{"formula": "lead selenide (PbSe)", "sg": "Fm-3m", "case": "slip by 1/2[1-10] on the (110) plane", "xc": "LDA on r2SCAN geometries", "remark": "not checked against measurements; the crystal is soft or unstable, so it depends on the cell's height", "unstable stacking fault energy (relaxed only along the normal) [mJ/m²]": 460}
{"formula": "SiC", "sg": "P63mc", "case": "slip by 1/3[2-1-10] on (0001), 4H polytype, in the shuffle set, under 2% tensile biaxial strain in the plane", "xc": "LDA on r2SCAN geometries", "remark": "not checked against measurements", "unstable stacking fault energy (relaxed only along the normal) [mJ/m²]": 4043}
{"formula": "copper dialuminide (CuAl2)", "sg": "I4/mcm", "case": "slip on (110) with slip vector [001], cut between adjacent atomic planes with a spacing of 1.35 Å", "xc": "PBEsol on r2SCAN geometries", "remark": "not checked against measurements", "unstable stacking fault energy (relaxed only along the normal) [mJ/m²]": 755}
{"formula": "cobalt aluminide (CoAl)", "sg": "Pm-3m", "case": "slip by 1/2[1-11] on the (110) plane, εxx = εyy = −2%, with x and y in the plane", "xc": "LDA on r2SCAN geometries", "remark": "not checked against measurements", "unstable stacking fault energy (relaxed only along the normal) [mJ/m²]": 1481, "fault energy after the whole slip (relaxed only along the normal) [mJ/m²]": 1366}
{"formula": "beryllium (Be)", "sg": "P63/mmc", "case": "slip by 1/3[-12-10] on the (10-11) plane", "xc": "PBEsol on r2SCAN geometries", "remark": "not checked against measurements", "unstable stacking fault energy (also relaxed sideways) [mJ/m²]": 1623}
{"formula": "aluminum arsenide (AlAs)", "sg": "F-43m", "case": "slip by 1/2[1-10] on the (111) plane, shuffle-set slip, εzz = −3% (z along the slip-plane normal), with the work term for the corresponding constant stress", "xc": "HSE06 on r2SCAN geometries", "remark": "not checked against measurements", "unstable stacking fault energy (relaxed only along the normal) [mJ/m²]": 1226}
{"formula": "lead telluride (PbTe)", "sg": "Fm-3m", "case": "slip by 1/2[1-10] on the (111) plane", "xc": "PBEsol on r2SCAN geometries", "remark": "not checked against measurements; the crystal is soft or unstable, so it depends on the cell's height", "unstable stacking fault energy (also relaxed sideways) [mJ/m²]": 322}
{"formula": "beryllium telluride (BeTe)", "sg": "F-43m", "case": "slip by 1/2[110] on the (001) plane, cut between adjacent atomic planes with a spacing of 1.42 Å", "xc": "LDA on r2SCAN geometries", "remark": "not checked against measurements", "unstable stacking fault energy (relaxed only along the normal) [mJ/m²]": 2221}
{"formula": "aluminum phosphide (AlP)", "sg": "F-43m", "case": "slip by 1/2[1-10] on the (111) plane, slip between the widely spaced atomic planes (shuffle)", "xc": "PBEsol on r2SCAN geometries", "remark": "not checked against measurements", "unstable stacking fault energy (also relaxed sideways) [mJ/m²]": 1027}
{"formula": "gallium antimonide (GaSb)", "sg": "F-43m", "case": "slip by 1/2[1-10] on the (111) plane, shuffle set, 2% biaxial compressive strain in the slip plane", "xc": "HSE06 on r2SCAN geometries", "remark": "not checked against measurements; the cell has little or no gap", "unstable stacking fault energy (also relaxed sideways) [mJ/m²]": 984}
{"formula": "niobium phosphide (NbP)", "sg": "I41md", "case": "slip on (010) with slip vector [100], cut between adjacent atomic planes with a spacing of 1.67 Å", "xc": "PBEsol on r2SCAN geometries", "remark": "not checked against measurements", "unstable stacking fault energy (also relaxed sideways) [mJ/m²]": 2299}
{"formula": "tantalum carbide (TaC)", "sg": "Fm-3m", "case": "slip by 1/2[1-10] on the (111) plane", "xc": "LDA on r2SCAN geometries", "remark": "not checked against measurements", "unstable stacking fault energy (relaxed only along the normal) [mJ/m²]": 2926}
{"formula": "ZrSi2", "sg": "Cmcm", "case": "slip by [10-1] on (010), between atomic planes 1.54 Å apart, axes c < a < b", "xc": "r2SCAN", "remark": "not checked against measurements", "unstable stacking fault energy (relaxed only along the normal) [mJ/m²]": 1709, "fraction of the slip at the energy's maximum (relaxed only along the normal)": 0.25, "greatest restoring stress (relaxed only along the normal) [GPa]": 20.51}
{"formula": "palladium (Pd)", "sg": "Fm-3m", "case": "slip by 1/2[1-10] on the (111) plane", "xc": "LDA on r2SCAN geometries", "remark": "not checked against measurements", "unstable stacking fault energy (relaxed only along the normal) [mJ/m²]": 603}
{"formula": "iron monoaluminide (FeAl)", "sg": "Pm-3m", "case": "slip by 1/2[11-1] on the (112) plane", "xc": "RPBE on r2SCAN geometries", "remark": "not checked against measurements", "unstable stacking fault energy (relaxed only along the normal) [mJ/m²]": 1051, "fault energy after the whole slip (relaxed only along the normal) [mJ/m²]": 517}
{"formula": "InN", "sg": "P63mc", "case": "slip by 1/3[-12-10] on (10-10), between atomic planes 2.08 Å apart, under 3% tensile strain along the plane's normal, counting the work against that constant stress", "xc": "PBEsol on r2SCAN geometries", "remark": "not checked against measurements", "unstable stacking fault energy (relaxed only along the normal) [mJ/m²]": 1349}